Computed values

amorphous gallium-zinc oxide (1:1 Ga:Zn), O atom (bonded to 2 Ga and 1 Zn; 3.21 Å from the defect) at interstitial H (charge -1; as a hydroxyl; nearest metals Ga at 2.4 Å, Ga at 2.6 Å, Zn at 2.7 Å, Ga at 2.8 Å and Ga at 2.8 Å)
functional: LAK on r2SCAN geometries
remark: such values missed their lab check; a learned potential made the glass; metals trap two of the electrons
nuclear quadrupole coupling constant C_Q of ¹⁷O: 5.46 MHz

amorphous indium-gallium oxide (1:2 In:Ga), O atom (bonded to 3 Ga at 1.85 to 1.90 Å), defect-free quenched configuration #3
functional: r²SCAN
remark: such values missed their lab check; a learned potential made the glass
nuclear quadrupole coupling constant C_Q of ¹⁷O: 5.79 MHz
η (EFG): 0.58